Calculated properties

Task: estimate the r2SCAN on HSE06 geometries result for F on C's site next to Si on C's site in 4H-SiC in P63mc (4H polytype, charge 0, spin 1/2, on the quasi-cubic site of C and the quasi-cubic site of C, about C1 symmetry, nucleus: C with 4 Si at 1.86 to 1.91 Å, 4.98 Å from the atom with the most spin).
Answer: net spin on the atom (in its Voronoi cell) 0.048 electrons

Task: estimate the B2GP-PLYP-D3(BJ)//ωB97X-D3(BJ) result for the gas-phase dissociative electron attachment e⁻ + CrO2Et2 → CrO2Et + C2H5⁻ (remark: not checked against measurements; the double hybrid and the other functionals disagree; spin-contaminated).
Answer: thermochemical threshold energy at 0 K 3.37 eV

Q: What does LAK on r2SCAN geometries give for an In atom (with a share of the trapped electrons; neighbours O at 2.13, 2.17, 2.19 and 2.45 Å; nearest metal Zn at 2.73 Å; 1.84 Å from the defect) at an O vacancy (charge 0; the missing O was bonded to 2 In and 2 Zn; nearest metals Zn at 1.7 Å, In at 1.8 Å, In at 2.1 Å, Zn at 2.3 Å and Zn at 3.0 Å) in amorphous In-Zn oxide (In:Zn = 1:1) (remark: such values missed their lab check, which had only other elements; a learned potential made the glass)?
A: The quadrupole coupling C_Q of ¹¹⁵In is -282 MHz and the field-gradient asymmetry η is 0.30.

Q: What does HSE06-D3(BJ)//r2SCAN+rVV10 give for the reaction N-H* + N-Ti(OiPr)3* → (N)2Ti(OiPr)2* + iPrOH (later ligand exchange; following N-H* + Ti(OiPr)4 → N-Ti(OiPr)3* + iPrOH; the grafted Ti is bonded to one NH of the surface) on β-Si3N4(0001) surface with 6.0 NH2/nm² and 6.0 NH/nm² (1.50 nm² surface cell) (remark: not checked against measurements)?
A: The reaction energy (to the separated products, at the best site found) is 1.19 eV.

Q: What does optB88-vdW//rev-vdW-DF2 give for the cyclo-CH2CH2CH2CH2CH2CH2 adsorption structure on Pt(111) (remark: the same calculation in rev-vdW-DF2 missed its lab check)?
A: The adsorption energy (negative if bound) is -0.86 eV and the formation energy (against CH4(g) and H2(g)) is 2.97 eV.

Q: What does r²SCAN give for a Zn atom (bonded to 4 O; 2.54 Å from the defect) at interstitial H (charge -1; as a hydroxyl; nearest metals Zn at 2.5 Å, Zn at 2.5 Å, Zn at 3.3 Å, Zn at 3.4 Å and Zn at 3.6 Å) in a-GaZnO (Ga:Zn = 1:5) (remark: not checked against measurements; a learned potential made the glass; it may ionize in a larger cell; metals trap two of the electrons, and in HSE06 such forms are almost never as stable as charge +1; without the cell's charged background, about 0.2 eV higher per unit of positive charge; with the core hole its sign may differ)?
A: The initial-state Zn 1s binding-energy shift (relative to its element's mean in the defect-free film) is -0.12 eV and the initial-state Zn 1s binding-energy shift (relative to the same atom without the defect) is -0.25 eV.

Task: estimate the r2SCAN+rVV10 result for the reaction NH2* + H* → NH* + H2(g) (elimination from an adsorbed fragment; the group's H leaves with the other site's H, and its N atom bonds to that site) at two bonded surface atoms (In-NH2 and N-H) on otherwise uncovered (10-10) surface of InN (surface cell area 1.61 nm²) (remark: the surface rearranged as it relaxed).
Answer: length of the new N-N bond in the product 1.32 Å

Task: estimate the optB86b-vdW on r2SCAN geometries result for beryllium at the hafnium position in HfB2 (hafnium diboride) in P6/mmm (rich limits from the elemental reference phases or the onset of spontaneous vacancy formation, neglecting secondary compound phases) (remark: not checked against measurements; may not be converged with the cell's size).
Answer: solution energy (Hf-rich, Be from bulk Be) 4.27 eV and solution energy (B-rich, Be from bulk Be) 1.14 eV

Task: estimate the transition-state theory with Eckart tunneling on PBE0-D3(BJ)//ωB97X-D3(BJ) result for the gas-phase reaction GaH2(C2H5) + H2 → GaH3 + C2H6 (remark: the same calculation in ωB97M-V missed its lab check on rates).
Answer: log10 of the rate constant in cm³ molecule⁻¹ s⁻¹ (100 °C, high-pressure limit) -27.1, log10 of the rate constant in cm³ molecule⁻¹ s⁻¹ (200 °C, high-pressure limit) -24.1, log10 of the rate constant in cm³ molecule⁻¹ s⁻¹ (300 °C, high-pressure limit) -22.1 and log10 of the rate constant in cm³ molecule⁻¹ s⁻¹ (400 °C, high-pressure limit) -20.6

Task: estimate the PBE0-D3(BJ)/SMD//B3LYP-D4 with no outer waters result for the aqueous conversion of [Ag(NO3)2(H2O)2]⁻ (roughly seesaw, singlet, ligand bound by 2 O) to [Ag(NO3)2(H2O)]⁻ (seesaw, singlet, ligand bound by 3 O) (balanced by liquid water; ligand, in any protonation state: nitrate) (remark: not checked against measurements).
Answer: standard Gibbs energy change at 25 °C -10.6 kJ/mol

Q: What does r²SCAN give for SnS-type Janus monolayer SnGeSe2 having Ge–Se atoms on the top face and Sn–Se atoms on the bottom face (in a form with the cell's two metals shifted opposite ways, on the polar form's lattice) (remark: not checked against measurements)?
A: The energy relative to the polar form is 155.98 meV per 4-atom cell.

Q: What does HSE give for Tc on Sn's site in rutile SnO2 in P42/mnm (charge +1, spin 1, about C2h symmetry, nucleus: O with 1 Tc at 1.95 Å and 2 Sn at 2.14 Å, 1.95 Å from the atom with the most spin, mean of 2 alike)?
A: The principal ¹⁷O hyperfine value (smallest in size) is 2.96 MHz, the principal ¹⁷O hyperfine value (middle in size) is -4.01 MHz, the principal ¹⁷O hyperfine value (largest in size) is 9.70 MHz and the core-polarization part of the isotropic ¹⁷O hyperfine coupling is -1.10 MHz.

Q: What does a mean-field microkinetic model on r2SCAN+rVV10//rev-vdW-DF2 (worse than guessing on published processes) give for thermal ALD of CuAl on Al/Cu-terminated η2-CuAl(001) (axes b < c < a) from [Cu(iPr-amd)]2, then Al(CH3)2Cl, then H2 (doses: 10 Pa for 2 s then 100 Pa for 10 s then 100 Pa for 10 s, with 5 s purges, iPr-amd: N,N'-diisopropylacetamidinate) (remark: this model missed its lab check; growth from the precursor alone may be false; the precursor already loosens a ligand as it lands; the model has no sink for the precursor's carbon, so any that stays limits growth; saturation is unsure, as dense layers rebuild the surface; the cycles deposit an excess of the co-reactant's metal, with solid C favoured; the co-reactant alone keeps depositing its own metal)?
A: The net Al growth per cycle (400 °C) is 39 atoms/nm² and the net Cu growth per cycle (400 °C) is 0.087 atoms/nm².

Q: What does rev-vdW-DF2 give for the band of the symmetric C-H stretch of CH3 bonded to N (6 modes per cell) at the reacting site after the step Ge-H* + Hf(NMe2)4 → Ge-Hf(NMe2)3* + HNMe2 on Ge(111), with one H on each top Ge atom (1.2 nm² cell) (remark: the product may have lower forms)?
A: The harmonic wavenumber (intensity-weighted mean) is 2872 cm-1.

Task: estimate the r2SCAN + T-matrix and Boltzmann transport result for substitutional zinc in C (carbon) in Fd-3m (charge-neutral, N↑ − N↓ = 2) (remark: this method missed its lab check; leaves out scattering by the defect's spin or reorientation; rough, as its spin state depends on the k-points).
Answer: threshold defect concentration (lowering the lattice thermal conductivity at 300 K by 10%) 5.8e+17 cm⁻³ and threshold defect concentration (lowering the lattice thermal conductivity at 300 K by 50%) 8.9e+18 cm⁻³

Task: estimate the optB88-vdW//rev-vdW-DF2 result for MoO3/Mo(111) (1.2 nm² surface supercell) (remark: not checked against measurements).
Answer: mean adsorption energy per adsorbate (negative if bound) (0.8 per nm²) -7.78 eV, mean adsorption energy per adsorbate (negative if bound) (1.7 per nm²) -7.66 eV, mean adsorption energy per adsorbate (negative if bound) (2.5 per nm²) -7.48 eV, mean adsorption energy per adsorbate (negative if bound) (3.3 per nm²) -7.16 eV and mean adsorption energy per adsorbate (negative if bound) (4.2 per nm²) -6.71 eV

Task: estimate the RPBE at r2SCAN's lattice result for the indium-nitrogen pair (In_Sn–N_O) in romarchite (tin monoxide) (charge -1, Cs symmetry, local vibrational mode: the highest of 2) (remark: its lab check passed, but had no case like this).
Answer: harmonic wavenumber 568 cm-1

Q: What does r2SCAN+rVV10 give for a free-standing (11-20) film of 8 cation layers cut from hexagonal (P-3m1) La2O3 (indexed on a 3.9 × 3.9 × 6.1 Å cell, with 2 H2O taken up on each face per 41 Å² cell) (remark: not checked against measurements)?
A: The mean cation Bader charge in cation layer 1 (counted from the surface, mean of both faces) is 2.17 e, the mean cation Bader charge in cation layer 2 (counted from the surface, mean of both faces) is 2.10 e, the mean cation Bader charge in cation layer 3 (counted from the surface, mean of both faces) is 2.08 e and the mean cation Bader charge in cation layer 4 (counted from the surface, mean of both faces) is 2.08 e.

Task: estimate the LAK on r2SCAN geometries result for an O atom (bonded to 3 In and 1 Ga; 3.87 Å from the defect) at interstitial H (charge -1; as H on metal; nearest metals In at 1.8 Å, In at 1.8 Å, Ga at 3.0 Å, Ga at 3.1 Å and In at 3.3 Å) in a-InGaO (In:Ga = 2:1) (remark: such values missed their lab check; a learned potential made the glass; usually not the lowest form at this charge).
Answer: quadrupole coupling C_Q of ¹⁷O -1.42 MHz

Task: estimate the PBEsol + Kubo-Greenwood result for randomly distributed Cu_Al substitutional defects in Al3Sc (scandium trialuminide) in Pm-3m (mean over directions with stationary atoms, defect-to-lattice-site ratio 2.9:100, or 4% of the aluminum positions).
Answer: residual resistivity 9.9 μΩ cm and residual resistivity per defect concentration 3.4 μΩ cm per % of sites

Task: estimate the HSE result for Ca on Al's site next to interstitial Cu in alpha-Al2O3 in R-3c (charge +2, spin 1, about C1 symmetry, nucleus: Cu with 6 O at 1.87 to 1.92 Å and 1 Al at 2.27 Å, part of the defect and with the most spin) (remark: not checked against measurements).
Answer: quadrupole coupling eQVzz/h of ⁶³Cu 13.4 MHz and field-gradient asymmetry η 0.05

Q: What does r²SCAN give for a Ga atom (bonded to 4 O; 3.74 Å from the defect) at an O vacancy holding two H (charge 0; as two H on metals; the missing O was bonded to 1 In, 1 Ga and 1 Zn; nearest metals Zn at 1.8 Å, Ga at 2.1 Å, In at 2.6 Å, Ga at 3.1 Å and Ga at 3.2 Å) in amorphous 1:2:1 indium-gallium-zinc oxide (remark: not checked against measurements; a learned potential made the glass; with the core hole its sign may differ)?
A: The initial-state Ga 1s binding-energy shift (relative to its element's mean in the defect-free film) is 0.07 eV and the initial-state Ga 1s binding-energy shift (relative to the same atom without the defect) is -0.03 eV.

Q: What does r2SCAN+rVV10 give for the etch step (*O)2SiF2 + CF2(g) → (*O)SiF2-CF2-*O (CF2 inserting into the Si-O back bond; once the site has reacted with 1 HF) on amorphous SiO2 with 4.1 F per nm² (at a site with one Si that starts bonded to F at 1.56, F at 1.57, O at 1.60 and O at 1.60 Å, whose 1.60 Å bond breaks, 1.45 nm² cell) (remark: not checked against measurements; an adsorbed atom ends beneath the surface; one patch of a glass that a learned potential made; one site of one small amorphous model; the surface is metastable, as it has a lower form)?
A: The reaction energy (from the separated reactants to the product, at the best site found) is -1.12 eV.

Q: What does a mean-field microkinetic model on rev-vdW-DF2 (worse than guessing on published processes) give for Ni2Al3 thermal ALD (Ni(PF3)4/purge/Al(CH3CH(CH2)CH3)3/purge) on Al-terminated Ni2Al3(10-11) (doses: 10 Pa for 2 s then 100 Pa for 10 s, with 5 s purges) (remark: this model missed its lab check; the cycles deposit an excess of the co-reactant's metal; the co-reactant alone keeps depositing its own metal)?
A: The net Al growth per cycle (100 °C) is 83 atoms/nm² and the net Ni growth per cycle (100 °C) is 0.00 atoms/nm².